## amorphous In-Ga-Zn oxide (In:Ga:Zn = 1:3:6), O atom (bonded to 1 Ga and 2 Zn; 3.99 Å from the defect) at an O vacancy holding two H (charge 0; as two H on metals; the missing O was bonded to 1 Ga and 3 Zn; nearest metals Ga at 1.6 Å, Zn at 2.1 Å, Zn at 2.2 Å, Zn at 2.7 Å and Zn at 3.4 Å)
LAK on r²SCAN geometries results
remark: such values missed their lab check; a learned potential made the glass
¹⁷O quadrupole coupling C_Q (eQV_zz/h): 5.44 MHz

## RuAl [Pm-3m], Rh on Al's site
PBEsol on r²SCAN geometries results
remark: not checked against measurements
Rh impurity formation energy, referenced to bulk Rh and bulk Al: 2.20 eV

## otherwise chlorine-terminated Si(001)-2×1 surface, reaction F* + H* → HF(g) (recombinative desorption) at the two atoms of one dimer (Si-F and Si-H), 2.36 nm² surface cell
HSE06-D3(BJ)//r²SCAN+rVV10 results
remark: not checked against measurements
ΔE_rxn (to separated products): 3.03 eV
ΔE_rxn to the adsorbed products, prior to product desorption: 2.61 eV
energy of desorption of the volatile reaction product: 0.42 eV

## Al2O3, recoiling Al atom, corundum structure, bonded to 6 O, 190-atom cell at 0 K, kicked about 3° off [0001], 46° from pointing at a bonded neighbour, on a line that passes 0.1 Å from the Al atom 2.6 Å ahead
r²SCAN molecular dynamics results
peak kinetic energy of any non-PKA atom (39.1 eV recoil): 25.2 eV

## the reaction Al(CH3CH(CH2)CH3)2(EtCp)* → Al(CH3CH(CH2)CH3)2* + (EtCp)* on Al-terminated NiAl(100)
optB88-vdW//rev-vdW-DF2 results
remark: the same calculation in rev-vdW-DF2 missed its lab check; a bond is so stretched that an adsorbate may be little more than its pieces; an adsorbate's ring lies on the surface, and has nearly left its metal; the path may not begin at the reactant's pose; further bonds break past the saddle
energy barrier for the surface reaction from the adsorbed initial state: 0.67 eV

## m-Hf0.5Zr0.5O2 (-111) slab in vacuum (P21/c, 6 cation layers), Hf and Zr in alternate planes, bare, doped with 1 La for Hf and 1 F for O per 44 Å² cell, dopants in the outermost cation layer
one-shot HSE06 on r²SCAN+rVV10 orbitals and geometries results
remark: not checked against measurements
La incorporation energy from hexagonal La2O3 and HF with monoclinic HfO2 and H2O formed: -2.332 eV per La

## amorphous 1:3:2 indium-gallium-zinc oxide, O atom (bonded to 1 Ga and 3 Zn; 3.48 Å from the defect) at an O vacancy holding one H (charge +1; as H on metal; the missing O was bonded to 2 Ga and 1 Zn; nearest metals Ga at 1.8 Å, Zn at 2.0 Å, Ga at 2.8 Å, Zn at 3.3 Å and Ga at 3.5 Å)
LAK on r²SCAN geometries results
remark: such values missed their lab check; a learned potential made the glass; includes a lasting rearrangement of the glass
¹⁷O quadrupole coupling C_Q (eQV_zz/h): 4.12 MHz

## hexagonal niobium disilicide [P6222], Ir diffusion via vacancies, occupying the Si lattice site, associated with a missing Si atom
RPBE on r²SCAN geometries results
remark: not checked against measurements
E_b(solute–vacancy), with E_b > 0 for attraction: 0.65 eV

## OH adsorbed on the MeCp-precovered Rh(111) surface (1.9 MeCp/nm²), 1.57 nm² surface supercell
optB88-vdW//rev-vdW-DF2 results
remark: the same calculation in rev-vdW-DF2 missed its lab check on clean surfaces; the clean surface's cell may differ in width
adsorption energy penalty vs. the clean surface (positive = weaker binding): -0.03 eV

## hexagonal hafnium diboride [P6/mmm], O interstitial (O_i), lowest-energy site, O coordinated by 1 B
DFT-r2SCAN results
lowest of the three local vibrational mode energies of O (host atoms fixed): 88 meV
intermediate ħω of the three localized O modes in a rigid host lattice: 88 meV
highest of the three localised-mode energies of oxygen (frozen host): 92 meV

## zinc-blende GaAs [F-43m], interstitial Fe, charge +1, spin 3/2, about C3v symmetry, nucleus: Ga with 4 As at 2.45 to 2.47 Å, 4.74 Å from the atom with the most spin, mean of 3 alike
DFT-HSE06 results
remark: the isotropic part lacks core polarization
smallest-magnitude principal value of the ⁶⁹Ga hyperfine tensor: 5.01 MHz
intermediate-magnitude principal value of the ⁶⁹Ga hyperfine tensor: 5.25 MHz
principal value of A(⁶⁹Ga) with the greatest magnitude: 6.39 MHz

## amorphous In-Zn oxide (In:Zn = 2:1), O atom (bonded to 4 In; 2.80 Å from the defect) at an O vacancy with one H 2.7 Å away (charge -1; as H on metal; the missing O was bonded to 3 In and 1 Zn; the metals nearest to the vacant site are In at 1.5 Å, In at 2.1 Å, Zn at 2.2 Å, In at 2.4 Å and In at 3.7 Å)
HSE06 on r²SCAN geometries results
remark: such values missed their lab check; a learned potential made the glass; it may ionize in a larger cell; metals trap two of the electrons, and in HSE06 such forms are almost never as stable as charge +1
¹⁷O quadrupole coupling C_Q (eQV_zz/h): 3.05 MHz

## AlAs (space group F-43m) doped with Ge to 1.4×10²¹ cm⁻³ (6.25% substitution of As), periodically repeated neutral dopants, lattice constants fixed at the undoped r2SCAN values, no SOC
LAK on r²SCAN geometries results
remark: not checked against measurements
impurity scattering potential for holes (rms matrix element times cell volume) at q = 0.78 Å⁻¹ and 0.18 eV from the valence band edge: 140 eV Å³

## W(110) slab with a p(2×1) array of O adatoms in threefold-coordinated hollows (½ monolayer), Si atom (in SiH3; bonded to 3 H, and to 3 W of the surface) of the adsorbed product of the step SiH3(NiPr2) → SiH3* + NiPr2*, coverage = 0.88/nm2
RPBE ΔSCF on r²SCAN+rVV10 geometries results
remark: not checked against measurements; the product may have lower forms
Si 2p3/2 CLS (reference: Si bonded to 3 H and N in SiH3(NiPr2) gas, WF of the adsorbate-free surface added): -1.97 eV

## (2×1)-reconstructed Si0.5Ge0.5(100) surface with each dimer atom terminated by one chlorine atom, etch step (*Ge)GeCl3 → *GeCl + GeCl2(g) (GeCl2 leaving; once the site has reacted with 2 HCl), at the Ge initially bonded to Cl at 2.15, 2.15 and 2.16 Å and to Ge at 2.49 Å, breaking its 2.15 Å and 2.49 Å bonds, 1.22 nm² cell
r²SCAN+rVV10 results
remark: includes the strain of a crowded layer; one random arrangement of the alloy
zero-point vibrational energy correction to the barrier: -0.03 eV

## amorphous In-Ga oxide (In:Ga = 2:1), In atom (bonded to 5 O; 3.23 Å from the defect) at an O vacancy holding one H (charge -1; as H on metal; the missing O was bonded to 1 In and 2 Ga; nearest metals In at 1.5 Å, Ga at 2.1 Å, Ga at 2.1 Å, In at 3.2 Å and Ga at 3.4 Å)
HSE06 on r²SCAN geometries results
remark: such values missed their lab check, which had only other elements; a learned potential made the glass; the structure isn't a minimum in HSE06; it may ionize in a larger cell; metals trap two of the electrons, and in HSE06 such forms are almost never as stable as charge +1
¹¹⁵In C_Q: -197 MHz

## orthorhombic rhodium silicide [Pnma], Sb-for-Rh substitution (Sb_Rh), rich limits from the elemental reference phases or the onset of spontaneous vacancy formation, neglecting secondary compound phases
DFT-r2SCAN results
remark: not checked against measurements
Sb impurity formation energy in the Rh-rich limit, referenced to bulk Sb: 4.25 eV
Sb impurity formation energy in the Si-rich limit, referenced to bulk Sb: 2.56 eV

## Al(C2H5)2F on aluminum-terminated D0₂₃-structured ZrAl3(110)
rev-vdW-DF2 results
remark: this method missed its lab check on binding energies; some starts fell apart, so it may be short-lived
ΔG of adsorption at 200 °C and a pressure of 10 Pa, harmonic adsorbate model: -0.27 eV
ΔG of adsorption at 300 °C and a pressure of 10 Pa, harmonic adsorbate model: 0.02 eV
ΔG of adsorption at 400 °C and a pressure of 10 Pa, harmonic adsorbate model: 0.30 eV

## O-vacancy–2H complex near the interface of a Si4O5N2 overlayer on Si(001), in the silicon, 0.6 Å away from interface 2
DFT-r2SCAN results
remark: one site in one model; a nearby site is lower; a lower state of another sort isn't counted; not checked against measurements
binding energy of 2 H relative to free atoms (positive = bound), in charge state 0 before and after: 4.61 eV
binding energy of 2 H atoms with respect to free atoms, positive for bound, Fermi level at the Si valence-band edge: 4.61 eV
binding energy of 2 H atoms with respect to free atoms, positive for bound, Fermi level at the middle of the Si band gap: 4.61 eV
E_b relative to 2 isolated H atoms (E_b > 0 if bound), E_F at the conduction band minimum of Si: 4.61 eV

## tetragonal intermetallic Al3Hf [I4/mmm], unsupported (101) film with a thickness of 0.45 nm, made, D0₂₂ structure, 5 atomic layers, Al-terminated on both faces with the cut 0.90 Å above the next Al layer, 300 K, current along [010]
DFT-r2SCAN results
remark: not checked against measurements
conductance per unit width in the ballistic limit (Fermi energy shifted by -0.2 eV): 2.81 G₀/nm
conductance per unit width in the ballistic limit (Fermi energy shifted by -0.1 eV): 3.37 G₀/nm
conductance per unit width in the ballistic limit (Fermi energy shifted by +0.1 eV): 5.31 G₀/nm
conductance per unit width in the ballistic limit (Fermi energy shifted by +0.2 eV): 5.25 G₀/nm

## 4H-silicon carbide [P63mc], complex of a Mg-for-Si substitution and a vanadium-for-Si substitution, most stable configuration of each charge state
DD-r²SCAN results
remark: its two charges lie on unlike sites or axes; not checked against measurements
transition level ε(-1/-2) measured from the VBM: 2.17 eV
pressure coefficient of the (-1/-2) charge transition level with respect to the valence band edge: 15 meV/GPa
pressure coefficient of the (-1/-2) transition level relative to the conduction band, as depth below the CBM: -12 meV/GPa

## gaseous VEt3(OH), name: triethyl(hydroxo)vanadium
G0W0@ωB97X-D3(BJ)//ωB97X-D3(BJ) results
remark: not checked against measurements
E_B of occupied level 19 (numbered from the HOMO, degenerate levels grouped): 29.9 eV

## Co [P63/mmc], interstitial F, ferromagnetic, most stable site, F taken from F2 gas
r²SCAN on rescaled RPBE geometries results
remark: not checked against measurements; this functional tends to overestimate metals' moments
solution energy without ZPE correction: 0.97 eV
solution energy including RPBE zero-point energy: 1.01 eV

## cubic gold [Fm-3m], unsupported (111) film with a thickness of 0.71 nm, made, 3 atomic layers thick, top surface covered by an ordered chlorine overlayer at 6.8 atoms nm⁻², T = 300 K, current ∥ [1-21]
PBEsol on rescaled r²SCAN geometries results
remark: not checked against measurements; the adsorbed atoms are so close that they probably repel and overlap
ballistic electrical conductance per unit transverse length: 7.67 G₀/nm
ballistic conductance per unit cross-sectional area: 0.840 ×10¹⁵ S/m²
ballistic conductance per unit area relative to bulk: 0.951
bulk-normalized conductivity (CRTA, same τ as bulk): 0.681
ballistic conductance normalized to the clean-film value in the same crystallographic direction: 0.914

## β-Si3N4 [P63/m], Mg on Si's site next to interstitial H, net spin 1 μB at charge 0 and 0 μB at charge -1, in a metastable form at charge 0
DD-r²SCAN results
remark: from an extrapolated curve; such barriers missed their lab check, and real ones can be far lower
classical thermal barrier for hole capture from the 1D configuration-coordinate model, starting charge state -1: 0.04 eV
ΔE_b for h⁺ capture (Marcus), initial charge state -1: 0.01 eV

## amorphous In-Ga-Zn oxide (In:Ga:Zn = 5:1:6), O atom (bonded to 3 In and 1 Zn; 3.80 Å from the defect) at an O vacancy holding one H (charge +1; as H on metal; the missing O was bonded to 3 In; nearest metals In at 2.1 Å, In at 2.3 Å, In at 2.5 Å, Zn at 3.4 Å and In at 3.5 Å)
DFT-r2SCAN results
remark: not checked against measurements; a learned potential made the glass; without the cell's charged background, about 0.2 eV higher per unit of positive charge; with the core hole its sign may differ
O 1s binding energy shift in the initial-state approximation, relative to the O mean in the pristine film: 0.13 eV
initial-state O 1s core-level shift (CLS) from the same atom's binding energy in the pristine structure: 0.17 eV

## gallium zinc oxide (amorphous, 1 Ga per 1 Zn), O atom (neighbours Ga at 1.83 Å (which has 4 O), Zn at 1.89 Å (4 O), Ga at 1.90 Å (5 O)), defect-free, melt-quenched sample 4, broadened by 1 eV, energy scale aligned to the experimental peak of ZnO
LAK with a full core hole on r²SCAN geometries results
remark: such values missed their lab check; a learned potential made the glass
O K-edge onset energy (σ = 0.25 Mb): 532.39 eV
O K-edge XAS centroid (528–548 eV): 538.99 eV
1st peak energy in O K-XANES (of 5 peaks): 534.2 eV
energy of the 2nd of 5 maxima in the oxygen K-edge X-ray absorption spectrum: 536.3 eV
O K-edge absorption peak energy (3rd of 5 peaks): 538.2 eV
4th peak energy in O K-XANES (of 5 peaks): 540.6 eV

## a single Al adatom on Ni(111) under 1.5% of biaxial tension
r²SCAN+rVV10 results
remark: this method missed its lab check on metal adatoms
atomic adsorption energy with respect to the isolated atom (negative means binding): -4.177 eV

## monoclinic HfO2 [P21/c], interstitial Rh, charge 0, spin 1/2, about C1 symmetry, nucleus: Hf with 7 O at 2.04 to 2.24 Å, 4.05 Å from the atom with the most spin
r²SCAN on HSE06 geometries results
remark: hardly checked against measurements for such a metal; this charge is never the stable one; the isotropic part lacks core polarization
¹⁷⁷Hf isotropic hyperfine parameter a_iso: 5.46 MHz
dipolar ¹⁷⁷Hf hyperfine coupling constant T (A∥ = a_iso + 2T): 0.81 MHz

## Zr on Ta's site in amorphous Ru37Ta37N26, mean over sites
DFT-r2SCAN results
remark: not checked against measurements; a learned potential made the glass; only 2 sites gave a value
formation energy of the substitutional atom, bulk Zr and Ta references: -0.72 eV

## surface step SiHCl3* → SiHCl2* + Cl* on the Ni termination of δ-Ni2Si(100) (cell axes b < a < c) covered beforehand with 2.9 PF3 per nm², 1.05 nm² surface supercell
optB88-vdW//rev-vdW-DF2 results
remark: the same calculation in rev-vdW-DF2 missed its lab check on clean surfaces' barriers; the layer rearranges into a higher form than its reference, and a lower one may exist
E_a,rev (from separately adsorbed products): 1.03 eV
transition-state energy relative to the gas-phase reactant: -0.86 eV
transition-state destabilization relative to the clean surface, both energies referenced to the gas (positive = less stable): 0.37 eV

## regular Al–O bond in the interfacial region of Al2O3 on 4H-SiC(0001), 1.3 Å into the amorphous Al2O3 from interface 1, the Si face, (0001), of 4H-SiC against Al2O3, total charge 0, reaction: Al-O + H2O → Al-OH + H-O
HISS results
remark: one path at one site in one model; an end point may not be fully relaxed; not checked against measurements
initial-state energy, E_IS, with the lone neutral site and H2O in the gas phase as the energy zero: -0.31 eV
ΔE_FS vs. neutral site + H2O(g): 0.81 eV